amorphous HfO₂ surface with an OH density of 6.7 nm⁻², inhibitor layer of (dimethylamino)dimethyl(3,3,3-trifluoropropyl)silane (bound by SiMe2(C2H4CF3)(NMe2) + H* → SiC5H10F3* + C2H7N), 1.19 nm² surface unit cell by optB88-vdW//r²SCAN+rVV10 (remark: r2SCAN+rVV10 missed its lab check on layers' densities and losses; one patch of a glass that a learned potential made) → maximum coverage before sites run out or added molecules gain over 0.5 eV less than the first 1.7 molecules per nm²
bare TiN(100), inhibitor layer of pinacolborane (bound by HBpin → HBpin*), 1.78 nm² cell by rev-vdW-DF2//r²SCAN+rVV10 (remark: r2SCAN+rVV10 missed its lab check on layers' densities and losses; its electronic state is in doubt) → maximum coverage before sites run out or added molecules gain over 0.5 eV less than the first 2.2 molecules per nm²